{"formula": "gas-phase reaction AlMe(NMe2)2 → Al(NMe2)2 + Me", "xc": "a collision-limit estimate on ωB97M-V//PBE0-D3(BJ)", "remark": "not checked against measurements", "log10 of an upper bound on the high-pressure rate constant in s⁻¹ at 200 °C": -22.6, "log10 of an upper bound on the high-pressure rate constant in s⁻¹ at 300 °C": -15.5, "log10 of an upper bound on the high-pressure rate constant in s⁻¹ at 400 °C": -10.6}